ScI3 (No. 63) | rVV10 | total energy with respect to the P63/m structure -27.93 meV atom⁻¹